Calculations on the reaction AlCl3* + en(g) → AlCl3(en)* (en = ethylenediamine) at a top Al atom (originally bonded to 3 O) on pristine α-Al2O3(0001) (cell area 1.37 nm²) with rev-vdW-DF2//r²SCAN+rVV10 (remark: not checked against measurements; a state may be metastable) yield a reaction energy of the ligand's uptake of 0.07 eV.

Calculations on the reaction Al(Me2amd)* + F* + H(Me2amd)(g) → Al(Me2amd)2* + HF(g) (Me2amd = N,N'-dimethylacetamidinate) at a top Al atom (originally bonded to 6 F) on α-AlF3(01-12) at its sixfold-coordinated site (cell area 1.92 nm²) with HSE06-D3(BJ)//r²SCAN+rVV10 (remark: not checked against measurements; a state may be metastable) yield a reaction energy of the ligand's uptake of 1.68 eV.